Q: What does r2SCAN-L give for Ta2VCN2 in Ama2?
A: The V/N is 11 Å³ per atom.

Task: estimate the DFT-PBEsol result for SnIn$_2$AgSr in I4mm.
Answer: ρλ figure of merit for basal-plane transport 20.00 10⁻¹⁶ Ω m², bulk resistivity × MFP, c direction 94.36 10⁻¹⁶ Ω m², ν$_H$ 0.320, speed of sound (longitudinal, polycrystalline) 3.392 km s⁻¹, transverse wave speed c$_T$ in a polycrystalline solid 1.746 km s⁻¹ and Θ$_D$ (elastic) 195.8 K

Task: estimate the DFT-r2SCAN result for InB$_3$P$_2$Sb$_2$ in P3m1.
Answer: lowest optical-branch frequency at the BZ center (negative for an imaginary mode) 56.60 cm^-1

Task: estimate the PET-OMat-S (machine-learned potential) result for Zr2AlC MAX phase in P63/mmc.
Answer: V/N 17 Å³ per atom